First-principles data

We ran HSE06 on r2SCAN geometries on an O atom (bonded to 2 In, 1 Ga and 1 Zn; 3.01 Å from the defect) at interstitial H (charge +1; as a hydroxyl; nearest metals Ga at 2.6 Å, In at 2.6 Å, Zn at 2.6 Å, Zn at 2.9 Å and Ga at 3.2 Å) in non-crystalline InGaZnO4 (remark: such values missed their lab check; a learned potential made the glass; includes a lasting rearrangement of the glass; the sign means little, as η is near 1) and found that its quadrupole coupling C_Q of ¹⁷O is 4.17 MHz.
When an O atom (bonded to 1 In and 2 Ga; 2.92 Å from the defect) at interstitial H (charge +1; as a hydroxyl; nearest metals Zn at 2.5 Å, In at 2.6 Å, Ga at 2.6 Å, In at 3.3 Å and Ga at 3.4 Å) in amorphous 4:2:3 indium-gallium-zinc oxide is calculated with r2SCAN (remark: such values missed their lab check; a learned potential made the glass; includes a lasting rearrangement of the glass), the quadrupole coupling C_Q of ¹⁷O is 4.96 MHz and the field-gradient asymmetry η is 0.22.
When an O atom (bonded to 3 In and 1 Zn; 2.73 Å from the defect) at interstitial H (charge -1; as H on metal; nearest metals Zn at 1.8 Å, In at 1.9 Å, Ga at 2.9 Å, Zn at 3.1 Å and In at 3.1 Å) in amorphous 3:2:1 indium-gallium-zinc oxide is calculated with r2SCAN (remark: such values missed their lab check; a learned potential made the glass; usually not the lowest form at this charge), the quadrupole coupling C_Q of ¹⁷O is 3.52 MHz and the field-gradient asymmetry η is 0.12.
We ran HSE06 on r2SCAN geometries on an O atom (bonded to 4 Zn; 3.39 Å from the defect) at an O vacancy (charge 0; the missing O was bonded to 1 Ga and 2 Zn; nearest metals Ga at 1.5 Å, Zn at 1.6 Å, Zn at 2.0 Å, Ga at 3.1 Å and Zn at 3.6 Å) in amorphous gallium zinc oxide with an atomic Ga:Zn ratio of 1:2 (remark: such values missed their lab check; a learned potential made the glass) and found that its quadrupole coupling C_Q of ¹⁷O is 2.45 MHz.
We ran HSE06 on r2SCAN geometries on an O atom (bonded to 2 Ga and 1 Zn; 3.96 Å from the defect) at an O vacancy (charge 0; the missing O was bonded to 2 In and 1 Ga; nearest metals In at 2.2 Å, In at 2.3 Å, Ga at 2.9 Å, In at 3.0 Å and Zn at 3.4 Å) in amorphous 2:3:1 indium-gallium-zinc oxide (remark: such values missed their lab check; a learned potential made the glass; it may ionize in a larger cell) and found that its quadrupole coupling C_Q of ¹⁷O is 6.40 MHz.
When an O atom (bonded to 3 In and 1 Zn; 2.56 Å from the defect) at interstitial H (charge -1; as a hydroxyl; nearest metals Ga at 2.3 Å, In at 2.4 Å, In at 2.6 Å, Zn at 2.7 Å and In at 2.7 Å) in amorphous 4:1:1 indium-gallium-zinc oxide is calculated with LAK on r2SCAN geometries (remark: such values missed their lab check; a learned potential made the glass; metals trap two of the electrons, and in HSE06 such forms are almost never as stable as charge +1; the sign means little, as η is near 1), the quadrupole coupling C_Q of ¹⁷O is -2.17 MHz.
When an O atom (bonded to 1 In and 2 Ga at 1.85 to 2.17 Å) in amorphous 1:3:2 indium-gallium-zinc oxide (defect-free, melt-quenched sample 1) is calculated with r2SCAN with semicore states (remark: such values missed their lab check; a learned potential made the glass), the quadrupole coupling C_Q of ¹⁷O is 5.06 MHz.